DFT results

- theta-aluminum(III) oxide, missing oxygen atom, on the O site with 3 Al neighbours at a mean 1.79 Å, net spin 1 μB at charge +1 and 0 μB at charge 0, in a metastable form at charge +1: HSE06 + one-dimensional multiphonon theory (remark: one charge is never the lowest (negative U); other routes probably dominate; such values missed their lab check badly, and real capture can be far faster) direct nonradiative multiphonon electron capture cross section at T = 300 K, initial charge state +1 5.3e-20 cm², direct nonradiative multiphonon electron capture cross section at T = 150 K, initial charge state +1 1.5e-20 cm², direct nonradiative multiphonon electron capture cross section at T = 450 K, initial charge state +1 3.6e-19 cm², electron capture coefficient Cn at 300 K by direct multiphonon capture, initial charge state +1 1e-12 cm³/s, Eσ for electron capture near 300 K, initial charge state q = +1 0.10 eV